Calculated properties

r²SCAN+rVV10 predicts that Tl2AgAsS4 (space group Fddd) has a magnetization M of 0.00 μB/atom.